According to r²SCAN, one impact of a neutral 50 eV Ar atom on F-passivated 2×1 Si(100) surface with each dimer atom capped by a single F (incident at 75° from the normal, on a line that passes 1.24 Å from F 1.5 Å above the top and 0.74 Å from F 1.5 Å above the top, slab at 0 K) (remark: not checked against measurements; one trajectory, not a mean) has a permanent energy change of the relaxed substrate and any sputtered or scattered species at rest, referenced to the unbombarded substrate and free projectile of 1.24 eV.
At the PBEsol on r2SCAN geometries level, one impact of a neutral 25 eV Ar atom on α-cristobalite SiO2(101) with 4.9 OCH3 per nm² (0° incidence, aim 0.1 Å from the highest Si atom, line of flight 1.24 Å from H at +1.9 Å and 1.33 Å from C at +0.8 Å relative to the top, T_slab = 0 K) (remark: not checked against measurements; one trajectory, not a mean) shows a permanent energy change of the relaxed substrate and any sputtered or scattered species at rest, referenced to the unbombarded substrate and free projectile of 0.29 eV.